Q: What does r2SCAN give for GdFe₆Sn₆ (#191)?
A: The magnetization M is 0.58 μB per atom.

Task: estimate the PBEsol result for FeNi3Be3Si (R3).
Answer: magnetization M 0.00 μB per atom